- ordered ZnSe0.5Te0.5(11-20) surface in P3m1, 6.1 Å thick film: HSE06@PBE electron affinity 3.20 eV